Computed values

DFT (r2SCAN) gives SrS2 in I4/mcm a cell volume per atom of 24.0 Å3/atom. DFT (r2SCAN) gives tetragonal MgScRh in I4mm, #107 (remark: doubtful) a basal-plane ρ$_e$-ph at 300 K of 30.41 μΩ·cm, a c-axis electron-phonon resistivity at 300 K of 20.57 μΩ·cm, an electron-phonon mass enhancement parameter λ of 0.083 and a conduction-electron mean free path at 300 K of 22.98 nm. DFT (r2SCAN) gives triclinic Zn$_3$CdSSe$_2$Te in P1, #1 (uniaxial [001] strain of -0.8%) a calculated bandgap energy of 1.52 eV. vdW-DF3-opt1 gives monoclinic BaCu$_2$SnS$_2$Se$_2$ in C2, #5 a calculated minimum vertical band gap of 0.824 eV. As measured, BaCu2SnS2Se2 (P31) has a band gap of 1.63 eV. hybrid DFT (HSE06) predicts that NaLiClBr in Pmm2 has a highest zone-center phonon frequency of the computed cell of 317.4 cm⁻¹ and a formation energy referenced to the P$\bar{4}$m2 phases of Li$_2$ClBr and Na$_2$ClBr of 11.53 meV per atom. PET-OMAD-S (machine-learned potential) predicts that AuGaSn in F-43m has a c$_{11}$ of 84.45 GPa, a c$_{12}$ of 70.82 GPa and a c$_{44}$ of -2.37 GPa. r2SCAN+D3(BJ) predicts that monoclinic SrCaPtAg in C2, #5 has a D(E) averaged from about 0.4 eV below to about 0.4 eV above E$_F$ of 0.396 states/eV per atom. PET-OMat-S (machine-learned potential) gives tetragonal Rh$_2$ZnIn in P4/mmm, #123 (ε$_{biax}$ = -1% in the (110) plane) an E$_{strained}$ − E$_{unstrained}$ of 2.862 meV per atom and a mean in-plane stress σ$_∥$ (positive = tensile) of -3.056 GPa.